DFT results

- copper aluminate spinel, Ir substituting for Al, 6.25% Ir substitution: r²SCAN (remark: doubtful: the cells may differ in a second way, such as a distortion that only some of them made, so their differences needn't come from the stated change) density of states N(E) averaged over approximately EF ± 0.4 eV 0.347 states/eV per atom
- AgCl6Na2Pb (#146), neutral Cl vacancy (site 1 of 2), 30-site supercell: r²SCAN density of states N(E) averaged over approximately EF ± 0.4 eV 0.237 states/eV per atom
- MnAl (Pm-3m), Hg substituting for Al, 1 in 16: WC density of states N(E) averaged over approximately EF ± 0.4 eV 0.965 states/eV per atom, electron spin polarization in an energy window around EF -67.03 %, total spin moment per cell 30.93 μB, maximum local spin moment 1.971 μB
- Sc4SiTe3 (#139): DFT-LDA density of states N(E) averaged over approximately EF ± 0.4 eV 0.488 states/eV per atom
- PdNi3N (C2/m): GGA-PBEsol density of states N(E) averaged over approximately EF ± 0.4 eV 1.234 states/eV per atom
- RhSrZn (#62): r²SCAN+D3(BJ)-ATM density of states N(E) averaged over approximately EF ± 0.4 eV 0.450 states/eV per atom
- Ca2MgGa3Al4 (P-4m2), neutral B interstitial, 30-atom cell: HSE12 density of states N(E) averaged over approximately EF ± 0.4 eV 0.214 states/eV per atom
- AlCuPdRh (#216), neutral Rh vacancy, 32-site supercell: r²SCAN+SOC density of states N(E) averaged over approximately EF ± 0.4 eV 0.298 states/eV per atom
- AlSr (#63), neutral interstitial C, 32-site supercell: r²SCAN density of states N(E) averaged over approximately EF ± 0.4 eV 0.631 states/eV per atom
- Al2CrCu (#123): r²SCAN density of states N(E) averaged over approximately EF ± 0.4 eV 0.464 states/eV per atom, electron spin polarization in an energy window around EF 15.84 %, maximum local spin moment 2.689 μB
- AgPd2W (#123), Au substituting for Ag, 25% Au substitution: GGA-PBEsol density of states N(E) averaged over approximately EF ± 0.4 eV 0.558 states/eV per atom
- BN2Ti4 (#63), neutral N vacancy, 42-site supercell: HSE density of states N(E) averaged over approximately EF ± 0.4 eV 0.326 states/eV per atom
- C2InSnTi4 (#187), neutral Sn vacancy, 32-site supercell: OFR2 density of states N(E) averaged over approximately EF ± 0.4 eV 0.486 states/eV per atom
- NbCo4Pt (F-43m), neutral Pt vacancy, 24-atom cell: r²SCAN+rVV10 density of states N(E) averaged over approximately EF ± 0.4 eV 0.890 states/eV per atom, electron spin polarization in an energy window around EF -54.19 %, total spin moment per cell 24.29 μB, maximum local spin moment 1.822 μB
- PdSiSr (#198): r²SCAN density of states N(E) averaged over approximately EF ± 0.4 eV 0.286 states/eV per atom
- Ca2Pd2Cu (C2/m), Ni substituting for Pd, 1 in 12: r²SCAN density of states N(E) averaged over approximately EF ± 0.4 eV 0.355 states/eV per atom
- 1T-palladium diselenide: rMS-RPBEl density of states N(E) averaged over approximately EF ± 0.4 eV 0.372 states/eV per atom
- C2MoTa (#164), neutral Mo vacancy, 36-site supercell: r²SCAN+SOC density of states N(E) averaged over approximately EF ± 0.4 eV 0.557 states/eV per atom
- IrPdPt2Si4 (#6): GGA-PBEsol density of states N(E) averaged over approximately EF ± 0.4 eV 0.231 states/eV per atom
- RhSn2 (I4/mcm), Zr substituting for Rh, 1 in 8: r²SCAN density of states N(E) averaged over approximately EF ± 0.4 eV 0.404 states/eV per atom
- Cr5V3 (#229): HSE density of states N(E) averaged over approximately EF ± 0.4 eV 0.546 states/eV per atom
- CuIn2NiPd (#156), neutral native Pd interstitial, 30-site supercell: MS0 density of states N(E) averaged over approximately EF ± 0.4 eV 0.433 states/eV per atom
- Al5TaTi4 (#10), neutral Ta-on-Ti antisite defect (next to 8 Al and 4 Ti), 30-site supercell: DFT-LDA density of states N(E) averaged over approximately EF ± 0.4 eV 0.769 states/eV per atom
- Pd2Zn7Zr3 (#12), W substituting for Zr (15-fold site), site fraction 1/9: HSE density of states N(E) averaged over approximately EF ± 0.4 eV 0.582 states/eV per atom
- Pd5Si2Y2 (#123), Sn substituting for Si, site fraction 1/8: GGA-PBEsol density of states N(E) averaged over approximately EF ± 0.4 eV 0.354 states/eV per atom
- Ni4Sc2Si4Zr (#71), Ga substituting for Si (6-fold site), site fraction 1/16: DFT-LDA density of states N(E) averaged over approximately EF ± 0.4 eV 0.552 states/eV per atom
- LaPt4Zn (F-43m), Cu substituting for Pt, 1 in 16: HSE density of states N(E) averaged over approximately EF ± 0.4 eV 0.282 states/eV per atom
- GaIn5Y6 (#12), neutral Y-on-In antisite defect (site 2 of 3), 36-site supercell: GGA-PBEsol density of states N(E) averaged over approximately EF ± 0.4 eV 0.715 states/eV per atom
- O6PtRa2Sc (#225): v2-sregTM density of states N(E) averaged over approximately EF ± 0.4 eV 0.560 states/eV per atom
- Ti10Ga3As3 (P-62m), Nb substituting for Ti (next to 2 As, 3 Ga and 10 Ti), 1 in 20: r²SCAN density of states N(E) averaged over approximately EF ± 0.4 eV 0.708 states/eV per atom
- CGe3Mo5 (#193), Si substituting for C, site fraction 1/4: GGA-PBEsol density of states N(E) averaged over approximately EF ± 0.4 eV 0.781 states/eV per atom
- Ge3NTi5 (#193): r²SCAN+SOC density of states N(E) averaged over approximately EF ± 0.4 eV 0.546 states/eV per atom